Simulation summary

Yb2ScNbO6 (Fm-3m) / r2SCAN / computed bandgap 0.17 eV
Ba2CuPaS5 (Cmc21) / HSE06 / computed bandgap 1.42 eV